hybrid DFT (HSE06) run on ZnHgCdSe3 (010) surface (Cm, No. 8), t_film = 4.2 Å finished: calculated bandgap energy = 2.56 eV
optPBE-vdW run on La4SnSe3 (I4/mmm), (100) surface, 15.4 Å film finished: calculated bandgap energy = 0.00 eV
DFT (r2SCAN) run on AgBSe2, thin film exposing the (110) face, ≈8-Å-thick layer, indices in the ordered crystal's lattice basis finished: calculated bandgap energy = 1.83 eV
hybrid DFT (HSE06) run on HfTaSi2C4 (P3m1), (11-20) surface, 6.5 Å film finished: calculated bandgap energy = 1.14 eV
hybrid DFT (HSE06) run on ZnCo3 (110) surface (P4/mmm, No. 123), t_film = 7.1 Å finished: calculated bandgap energy = 0.00 eV
DFT (r2SCAN) run on V2Co4SiGe3 (Amm2, No. 38) finished: calculated bandgap energy = 0.00 eV
hybrid DFT (HSE06) run on Cu3PtY4 (Pmm2, No. 25) finished: calculated bandgap energy = 0.00 eV
PBEsol+DMFT run on FeTeO3F (001) surface (P21/c, No. 14), t_film = 18.5 Å (remark: not the ground state) finished: calculated bandgap energy = 3.13 eV
DFT-PBEsol run on Ag2Au4La (I4/mmm, No. 139) finished: calculated bandgap energy = 0.00 eV
hybrid DFT (HSE06) run on Nb3B4 (Immm), (100) surface, 6.3 Å film finished: calculated bandgap energy = 0.00 eV; vs experiment: bulk Nb3B4 (Immm): band gap 0 eV (metallic, no gap)
hybrid DFT (HSE06) run on BaPdIn (C2/m), (001) surface, 11.4 Å film finished: calculated bandgap energy = 0.00 eV
DFT (r2SCAN) run on Ni2HfSi2 (100) surface (P4/nmm, No. 129), t_film = 3.7 Å finished: calculated bandgap energy = 0.00 eV
LAK run on Bi2AlIn (110) surface (I-42d, No. 122), t_film = 9.3 Å finished: calculated bandgap energy = 0.63 eV
hybrid DFT (HSE06) run on Ga4Ba3Si2 (110) surface (C2/m, No. 12), t_film = 8.1 Å finished: calculated bandgap energy = 0.00 eV
hybrid DFT (HSE06) run on MnTiSe4 (C2/m, No. 12) finished: calculated bandgap energy = 0.00 eV
hybrid DFT (HSE06) run on ZnCuNiY (11-20) surface (R3m, No. 160), t_film = 8.3 Å finished: calculated bandgap energy = 0.00 eV